Calculated properties

gas-phase reaction of cobalt acetylacetonate, Co(acac)2, with atomic oxygen to form Co(CH3C(O)CHC(CH2)O)(acac) and OH, acac: acetylacetonate / transition-state theory with Eckart tunneling on r2SCAN-D4//ωB97X-D3(BJ) (remark: not checked against measurements; the pair may be trapped as a complex) / log10 of the rate constant in cm³ molecule⁻¹ s⁻¹ (100 °C, sextet path, high-pressure limit) -9.2 / log10 of the rate constant in cm³ molecule⁻¹ s⁻¹ (200 °C, sextet path, high-pressure limit) -9.2 / log10 of the rate constant in cm³ molecule⁻¹ s⁻¹ (300 °C, sextet path, high-pressure limit) -9.2 / log10 of the rate constant in cm³ molecule⁻¹ s⁻¹ (400 °C, sextet path, high-pressure limit) -9.1
β-trisilicon tetranitride, Hf–C complex (Hf_Si–C_Si), charge -1, spin 1/2, about Cs symmetry, nucleus: N with 1 C at 1.46 Å and 2 Si at 1.74 to 1.78 Å, 1.46 Å from the atom with the most spin, mean of 2 alike / r2SCAN on HSE06 geometries (remark: in a test radical the isotropic part was over 25% off the all-electron value) / ¹⁴N isotropic hyperfine coupling constant 4.07 MHz / ¹⁴N anisotropic hyperfine constant b (A∥ = a + 2b) 2.86 MHz
bare Al(111), ordered monolayer of the alkyne C6H10 (R-C≡CH → RCC* + ½ H2, R = butyl), 4.84 molecules per nm², 1 per cell / BEEF-vdW on rev-vdW-DF2 geometries (remark: this kind of calculation missed its lab check; such changes were mostly too negative; a thicker slab binds a little more weakly) / work function difference (coated minus uncoated) -1.33 eV
amorphous indium zinc oxide with an atomic In:Zn ratio of 5:1, Zn atom (bonded to 4 O; 3.44 Å from the defect) at interstitial H (charge +1; as a hydroxyl; nearest metals Zn at 2.5 Å, In at 2.6 Å, In at 2.6 Å, In at 3.0 Å and Zn at 3.2 Å) / LAK on r2SCAN geometries (remark: such values missed their lab check; a learned potential made the glass) / C_Q(⁶⁷Zn) 23.2 MHz
rutile (titania), Ru dopant on a Ti site, μ_tot(q = +2) = 2 μB, μ_tot(q = +1) = 3 μB / DD-r2SCAN (remark: depends on the cell's size; the host also self-traps holes; such values missed their lab check) / vertical photoionization energy for hole emission from charge state +2 1.38 eV
HfF4 (100) surface, reaction Hf* + 4 F* + 4 H2O(g) → Hf vacancy + Hf(OH)4(g) + 4 HF(g) at a top Hf atom (originally bonded to 6 F), simulation cell with a 1.52 nm² cross-section parallel to the surface / HSE06-D3(BJ)//r2SCAN+rVV10 (remark: r2SCAN+rVV10 missed its lab check on which materials etch) / net reaction energy per atom removed 5.35 eV
elementary step CHCO* + * → CH* + CO* on Ir(100) / r2SCAN+rVV10//rev-vdW-DF2 (remark: the same calculation in rev-vdW-DF2 missed its lab check) / Ea from the adsorbed reactant 0.51 eV
cubic aluminium arsenide (AlAs) (space group F-43m, #216), V_Al defect at the 30° Shockley partial with Al core, Burgers vector 1/6⟨112⟩, line along ⟨110⟩, glide plane (111), core structure: glide set, with its core atoms paired along the line, one defect per 16.1 Å of line / DFT (r2SCAN) (remark: this method missed its lab check in Si; the core shifts or is rebuilt, so it depends on the defects' spacing; includes the potential of a charged line, which depends on the cell) / binding energy to the dislocation (positive = attractive) for a mid-gap Fermi level, charge state +1 at the core and -2 in the bulk 2.66 eV / Eb to the dislocation (q = +1, Eb > 0 attractive) 3.62 eV / Eb to the dislocation (q = -1, Eb > 0 attractive) 2.32 eV